wurtzite GaN with 8.33% Gd on the cation sublattice, -1% biaxially strained (0001) film, disorder represented by a single Ga₄₄Gd₄N₄₈ SQS, concerted polarization flip through the flat-layered hexagonal structure
functional: DFT-LDA
P_sp (half the switching charge along c): 134.0 μC cm⁻²

gas-phase reaction SiMe4 + HF → SiMe3F + CH4
functional: CCSD(T)//PBE0-D3(BJ)
ΔH_298K for the reaction: -152.3 kJ/mol

a-InGaZnO (In:Ga:Zn = 2:1:2), O atom (bonded to 2 In, 1 Ga and 1 Zn; 3.12 Å from the defect) at interstitial H (charge +1; as a hydroxyl; nearest metals In at 2.5 Å, Ga at 2.7 Å, In at 2.7 Å, In at 2.9 Å and Ga at 2.9 Å)
functional: LAK on r2SCAN geometries
remark: such values missed their lab check; a learned potential made the glass
nuclear quadrupole coupling constant C_Q of ¹⁷O: 0.89 MHz

dissociation of SiF₂(NH₂)₂ into SiF(NH₂)₂ and F in the gas phase
functional: CCSD(T)//ωB97X-D3(BJ)
remark: not checked against measurements
bond dissociation energy at 0 K: 7.12 eV

bare Ru(0001), band of the symmetric C-H stretch of CH3 bonded to C (one mode per cell) at the reacting site after the step EtSH → SEt* + H* (EtSH dissociates at a bond to H), 1.0 nm² cell
functional: r2SCAN+rVV10
remark: the product may have lower forms
average length of the stretching bonds: 1.093 Å
Cartesian interatomic force constant along the bond: 29.9 eV/Å²

amorphous SiO2 with 4.1 Si-CH3 per nm², C atom (in a molecule with no bond to the surface; bonded to 2 H and 2 C; one of 2 alike) of intact adsorbed BuPO3H2, coverage 0.69 per nm²
functional: r2SCAN ΔSCF on r2SCAN+rVV10 geometries
remark: its lab check passed, but had no case like this; one small patch, and a learned potential made the glass
BE(C 1s) relative to E_vac of the surface prior to adsorption (single-line experimental calibration): 289.81 eV

anatase TiO₂:B,Ta (1 B and 1 Ta at Ti sites, 8-formula-unit cell), lowest in energy of the arrangements tried, relaxed to σ_ij = 0, P1 space group, ideal anatase frame with a ≤ b, one domain, fixed-strain response at 0 K
functional: DFT-LDA
remark: the same calculation in r2SCAN+rVV10 missed its lab check; the cell is polar, so this may be a frozen ferroelectric's response
dielectric constant along b between fields of ±1 MV/cm: 40.7
induced polarisation along the b axis at 1 MV/cm, in the stiffer sense: 3.48 μC cm⁻²
volumetric capacitive energy density at 1 MV cm⁻¹ along b, for the field sign giving the smaller induced polarization: 1.72 J/cm³
field-induced polarization at 1 MV/cm along b in the softer sense: 3.55 μC cm⁻²
energy storage density at 1 MV/cm along b, in the softer direction: 1.78 J/cm³

the reaction SiN* → N* + Si* on Al/Ni-terminated NiAl(110)
functional: harmonic transition-state theory on rev-vdW-DF2
remark: this method missed its lab check on barriers
lg(k_fwd/s⁻¹) at 200 °C: 2.3
lg(k_fwd/s⁻¹) at 300 °C: 4.2
lg(k_fwd/s⁻¹) at 400 °C: 5.5
log₁₀(k_−1/s⁻¹), reverse step, per site with θ = 1 for each reacting adsorbate, T = 300 °C: 7.6